Calculated properties

ωB97X-D3(BJ) run on gaseous MoCl3(OMe)⁻, quartet, anion of: trichloro(methoxo)molybdenum finished: max. bond angle Cl-Mo-O = 124 degrees
ωB97X-D3(BJ) run on gaseous MoCl3(OEt)⁻, quartet, anion of: trichloro(ethoxo)molybdenum finished: max. bond angle Cl-Mo-O = 124 degrees
ωB97X-D3(BJ) run on gaseous MoCl3(OtBu)⁺, doublet, cation of: (tert-butoxo)trichloromolybdenum finished: max. bond angle Cl-Mo-O = 118 degrees
ωB97X-D3(BJ) run on gaseous MoCl5(OMe2), name: pentachloro(dimethyl ether)molybdenum finished: max. bond angle Cl-Mo-O = 179 degrees
ωB97X-D3(BJ) run on gaseous MoCl4(OiPr)⁻, triplet, anion of: tetrachloro(isopropoxo)molybdenum finished: max. bond angle Cl-Mo-O = 118 degrees